B3LYP+SOC gives Ag8SF6 (space group R-3, No. 148) a calculated band gap of 1.50 eV.

MN15-L gives ordered PbS0.25Se0.5Te0.25 (space group R3m, No. 160) a calculated band gap of 0.60 eV.

OFR2 gives Al5Hf3B (space group R32, No. 155) a calculated band gap of 0.00 eV.

LDA predicts that Pt6SnZr (space group Fm-3m, No. 225) has a calculated band gap of 0.00 eV.

HSE06 gives BaSrPBr (space group R3m) a calculated band gap of 2.16 eV.

LDA gives Cu4FeS4 (space group I-42m, No. 121) ([001] axis strained uniaxially by +3%) a calculated band gap of 0.00 eV.

HSE06 predicts that KCs2AsF6 (space group Fm-3m, No. 225) has a calculated band gap of 5.98 eV.

r2SCAN+D3(BJ) predicts that ordered Hf0.75Zr0.25S2 (space group P-3m1, No. 164) has a calculated band gap of 1.27 eV.